DFT results

Compound, Space group, System, Theory, Remark, Result
rutile tin dioxide, "P4_2/mnm, No. 136", "substitutional Ca impurity at the Sn site, total magnetization (μB): 2 for q = 0, 1 for q = -1", HSE, -, mass-weighted displacement ΔQ between the charge states (0/-1) 3.12 amu^½ Å; largest displacement of an atom between the charge states (0/-1) 0.16 Å
tetragonal strontium titanate, -, "substitutional Co impurity at the Ti site, total magnetization (μB): 2 for q = +1, 1 for q = 0", r²SCAN, the same atoms are lower as another defect; the spin is unsure; depends on the cell's size; may include a distortion of the host itself, mass-weighted displacement ΔQ between the charge states (+1/0) 2.09 amu^½ Å; largest displacement of an atom between the charge states (+1/0) 0.13 Å
aluminum nitride, -, "substitutional Re impurity at the Al site, total magnetization (μB): 2 for q = +2, 1 for q = +1", HISS, -, mass-weighted displacement ΔQ between the charge states (+2/+1) 2.19 amu^½ Å; largest displacement of an atom between the charge states (+2/+1) 0.14 Å
cubic diamond (carbon), -, "S at a substitutional site, total magnetization (μB): 1 for q = +1, 0 for q = 0", DD-r2SCAN, -, mass-weighted displacement ΔQ between the charge states (+1/0) 1.78 amu^½ Å; largest displacement of an atom between the charge states (+1/0) 0.18 Å
InGaZnO4, P2/m, "Li on Zn's site next to N on O's site, with its cations ordered, on the O site with 2 Ga + 2 Zn neighbours at a mean 2.03 Å, net spin 2 μB at charge +2 and 1 μB at charge +1, in a metastable form at charge +1", r²SCAN, one charge is never the lowest (negative U), mass-weighted displacement ΔQ between the charge states (+2/+1) 4.61 amu^½ Å; largest displacement of an atom between the charge states (+2/+1) 0.47 Å
α-Al2O3, R-3c, "As on Al's site, net spin 1 μB at charge -1 and 0 μB at charge -2", r²SCAN, -, mass-weighted displacement ΔQ between the charge states (-1/-2) 2.88 amu^½ Å; largest displacement of an atom between the charge states (-1/-2) 0.34 Å
β-Si3N4, P63/m, "Al on Si's site next to O on N's site, on the N site with 3 Si neighbours at a mean 1.73 Å, net spin 1 μB at charge -1 and 0 μB at charge -2", r²SCAN, one charge is never the lowest (negative U); the pair isn't bound at some charges, mass-weighted displacement ΔQ between the charge states (-1/-2) 2.09 amu^½ Å; largest displacement of an atom between the charge states (-1/-2) 0.36 Å
interstitial oxygen near the 4H-SiC(11-20)/SiO2 interface, -, "located 3.5 Å inside the amorphous SiO2 layer from interface 1, coordinated by 1 O + 1 Si at charge +1 and by 2 Si at charge -2", HSE, one site in one model; not converged with the cell's size; its depth differs with its charge; this method missed its lab check; includes rebonding, mass-weighted displacement ΔQ between the charge states (0/-2) 17.7 amu^½ Å